{"formula": "ScTiSi", "sg": "P4/nmm", "case": "(001) surface, 14.3 Å film", "xc": "optPBE-vdW", "average DOS within approximately ±0.2 eV of the Fermi level [states/eV per atom]": 0.837}
{"formula": "In2SbTe", "sg": "P4/mmm", "case": "(110) surface, 9.1 Å film", "xc": "PBEsol", "average DOS within approximately ±0.2 eV of the Fermi level [states/eV per atom]": 0.366}
{"formula": "L12 Pd₃Mn (111)", "case": "4.4 Å slab", "xc": "HSE06", "remark": "doubtful", "average DOS within approximately ±0.2 eV of the Fermi level [states/eV per atom]": 0.436, "spin polarisation in the vicinity of the Fermi level [%]": -67.54}
{"formula": "ordered Ga₀.₅Al₀.₅As₀.₅Sb₀.₅ (010)", "sg": "Cm, No. 8", "case": "8.0 Å slab", "xc": "HSE03", "average DOS within approximately ±0.2 eV of the Fermi level [states/eV per atom]": 0.430}
{"formula": "ZnPt₄Fe (110)", "sg": "P4/mmm, No. 123", "case": "3.9 Å slab", "xc": "HSE03", "average DOS within approximately ±0.2 eV of the Fermi level [states/eV per atom]": 0.446, "spin polarisation in the vicinity of the Fermi level [%]": -3.61, "largest single-site spin moment (m_max) [Bohr magnetons]": 3.575}
{"formula": "Au₅Ta (101̄0)", "sg": "P6̄2m, No. 189", "case": "8.5 Å slab", "xc": "HSE06", "average DOS within approximately ±0.2 eV of the Fermi level [states/eV per atom]": 0.503}
{"formula": "Mn₂YPN (100)", "sg": "Cmcm, No. 63", "case": "3.6 Å slab", "xc": "PBEsol", "remark": "doubtful", "average DOS within approximately ±0.2 eV of the Fermi level [states/eV per atom]": 0.745}
{"formula": "AuV₅ (100)", "sg": "Cmmm, No. 65", "case": "6.5 Å slab", "xc": "r2SCAN+SOC", "average DOS within approximately ±0.2 eV of the Fermi level [states/eV per atom]": 1.284}
{"formula": "Zn₂Ni₂Ge (101̄0)", "sg": "P3̄m1, No. 164", "case": "6.8 Å slab", "xc": "BEEF-vdW", "average DOS within approximately ±0.2 eV of the Fermi level [states/eV per atom]": 0.537}
{"formula": "AlPt₈", "case": "(100) surface slab, ~8 Å slab cut parallel to {110} of the cubic parent structure, with Pd occupying the outermost Pt sites", "xc": "PBEsol", "average DOS within approximately ±0.2 eV of the Fermi level [states/eV per atom]": 1.286}
{"formula": "Al₄NiLaGe₂", "sg": "R3̄m, No. 166", "xc": "HSE06", "average DOS within approximately ±0.2 eV of the Fermi level [states/eV per atom]": 0.169}
{"formula": "ZnCu₂AuY₄ (101̄0)", "sg": "R3̄m, No. 166", "case": "4.3 Å slab", "xc": "PBEsol", "average DOS within approximately ±0.2 eV of the Fermi level [states/eV per atom]": 1.203}
{"formula": "Al₄Pt₂Co (0001)", "sg": "R3̄m, No. 166", "case": "6.8 Å slab", "xc": "PBEsol", "remark": "doubtful: the average over energy may be far from the value at the Fermi level itself, and can even change the other way", "average DOS within approximately ±0.2 eV of the Fermi level [states/eV per atom]": 0.211}
{"formula": "MoCo2", "sg": "Cmcm", "case": "(001) surface, 10.2 Å film", "xc": "PBEsol", "average DOS within approximately ±0.2 eV of the Fermi level [states/eV per atom]": 1.209, "spin polarisation in the vicinity of the Fermi level [%]": -20.55, "largest single-site spin moment (m_max) [Bohr magnetons]": 0.986}
{"formula": "CdZr (110)", "sg": "P4/nmm, No. 129", "case": "4.3 Å slab", "xc": "HISS", "average DOS within approximately ±0.2 eV of the Fermi level [states/eV per atom]": 0.949}
{"formula": "CeCoGeH", "sg": "P4/nmm", "xc": "HSE06", "average DOS within approximately ±0.2 eV of the Fermi level [states/eV per atom]": 0.483}
{"formula": "MgLa2Y", "sg": "P4mm", "case": "(110) surface, 7.8 Å film", "xc": "HSE06", "average DOS within approximately ±0.2 eV of the Fermi level [states/eV per atom]": 1.105}
{"formula": "AgAuPdLa (112̄0)", "sg": "R3m, No. 160", "case": "4.6 Å slab", "xc": "HSE06", "average DOS within approximately ±0.2 eV of the Fermi level [states/eV per atom]": 0.373}
{"formula": "NbTi₂C", "case": "(100) surface slab, ~10 Å thick, indexed on the ordered crystal's axes, outermost Ti replaced by Al", "xc": "HSE12s", "average DOS within approximately ±0.2 eV of the Fermi level [states/eV per atom]": 0.542}
{"formula": "TaHf₂Si₂ (100)", "sg": "P4/mbm, No. 127", "case": "16.9 Å slab", "xc": "PBEsol", "average DOS within approximately ±0.2 eV of the Fermi level [states/eV per atom]": 0.634}
{"formula": "ZnRhMg (001)", "sg": "I4/mmm, No. 139", "case": "13.6 Å slab", "xc": "HSE06", "remark": "doubtful", "average DOS within approximately ±0.2 eV of the Fermi level [states/eV per atom]": 0.335}
{"formula": "AlIrLa (010)", "sg": "Pnma, No. 62", "case": "4.2 Å slab", "xc": "r2SCAN+SOC", "average DOS within approximately ±0.2 eV of the Fermi level [states/eV per atom]": 0.551}
{"formula": "Hf2Ta3VC6", "sg": "C2/m", "case": "(100) surface, 4.7 Å film", "xc": "HSE06", "average DOS within approximately ±0.2 eV of the Fermi level [states/eV per atom]": 0.356}
{"formula": "Ta₃Hf₂", "sg": "C2/m, No. 12", "xc": "LDA (VWN)", "average DOS within approximately ±0.2 eV of the Fermi level [states/eV per atom]": 1.252}